| Crystal | Space group | Case | Functional | Remark | Result |
|---|---|---|---|---|---|
| Ba3MgGe2 | Ibam, No. 72 | (010) facet, 23.0 Å thick film | HSE | - | calculated electronic band gap 0.49 eV |
| OsCl4 | Cmmm, No. 65 | - | GGA-PBEsol | - | maximum local spin moment 1.302 μ_B |
| YCd2BiO6 | R3 | W substituting for Bi, 1 in 4 | HSE | doubtful: the run may have ended in a false, metastable or unconverged electronic or spin state | calculated largest spacing between adjacent energy levels near the Fermi level 2.340 eV; calculated energy gap between occupied and unoccupied states 0.000 eV |
| GeP | R-3m, No. 166 | two-dimensional (2D) nanosheet, 3-layer | r²SCAN+D3(BJ) | - | VBM depth below vacuum 5.12 eV |
| Na2TiTeO6 | R3, No. 146 | oxygen-site fluorine (F_O) (site 2 of 2), substituted fraction x = 1/18 | DSH | - | calculated largest spacing between adjacent energy levels near the Fermi level 2.662 eV; calculated energy gap between occupied and unoccupied states 2.656 eV; net spin magnetic moment per cell 1 μ_B; maximum local spin moment 0.208 μ_B |
| CsCa2O6I | R3, No. 146 | - | r²SCAN | - | formation energy from the elements -1.92 eV atom⁻¹ |
| TlC4O2F2 | P-1, No. 2 | - | SOGGA11-X | - | calculated largest spacing between adjacent energy levels near the Fermi level 6.021 eV; calculated energy gap between occupied and unoccupied states 6.021 eV |
| TlHgCl3 | Pnma, No. 62 | (010) facet, 8.6 Å thick film | HSE | - | VBM depth below vacuum 7.27 eV |
| LaPd7 | Fm-3m | Y substituting for La, 1 in 4 | r²SCAN | - | density of states N(E) averaged over approximately EF ± 0.4 eV 1.017 states/eV per atom |
| GaAl2Sb3 | P2, No. 3 | aluminum-site tin (Sn_Al) (site 1 of 3), substituted fraction x = 1/8 | HSE | - | calculated largest spacing between adjacent energy levels near the Fermi level 0.949 eV; calculated energy gap between occupied and unoccupied states 0.000 eV |
| PtCu2Zn3 | P-3m1, No. 164 | zinc-site magnesium (Mg_Zn) (next to 7 Cu, 1 Pt and 6 Zn), substituted fraction x = 1/18 | MS0 | doubtful: it includes the strain energy of another functional's geometry | substitution energy E_sub -0.18 eV |
| TaMoN | P4/nmm, No. 129 | - | MVS | - | density of states N(E) averaged over approximately EF ± 0.2 eV 0.258 states/eV per atom |